Simulation summary

| crystal | method | calculated minimum direct band gap [eV] |
|---|---|---|
| rhombohedral GeTe | AM05 | 0.821 |